Calculated properties

At the optB86b-vdW on r²SCAN geometries level, Cr impurity in tetragonal Nb4N3 (niobium nitride) (space group I4/mmm, #139) (Δμi ≤ 0 and vacancy E_f ≥ 0 as the only bounds on the rich limits, no limits from other compounds) (remark: not checked against measurements) shows an equilibrium Ea for interstitial diffusion from the ground-state site, Nb-rich of 5.89 eV and an equilibrium Ea for interstitial diffusion from the ground-state site, N-rich of 7.90 eV.

At the RPBE on r²SCAN geometries level, Ga impurity in tetragonal tungsten disilicide (space group I4/mmm, #139) (Δμi ≤ 0 and vacancy E_f ≥ 0 as the only bounds on the rich limits, no limits from other compounds) (remark: not checked against measurements; may not be converged with the cell's size; a lower, disordered structure isn't counted; this route is in doubt) shows an equilibrium Ea for interstitial diffusion from the ground-state site, W-rich of 6.71 eV and an equilibrium Ea for interstitial diffusion from the ground-state site, Si-rich of 6.25 eV.